HSE06+D3(BJ) run on tetragonal Ti2GeAsTe2 (P-4m2, #115) finished: elastic stiffness coefficient c33 = 43.18 GPa, elastic stiffness coefficient c44 = 51.07 GPa, Poisson's ratio (Hill) = 0.210
vdW-DF-cx run on trigonal Cs3H2F (P-3m1, #164) finished: elastic stiffness coefficient c33 = 22.79 GPa, elastic stiffness coefficient c44 = 12.00 GPa, Poisson's ratio (Hill) = 0.225, aggregate compressional wave velocity V_P = 2.573 km/s, speed of sound (shear waves, polycrystal) = 1.533 km/s, θ_D from elastic constants = 163.8 K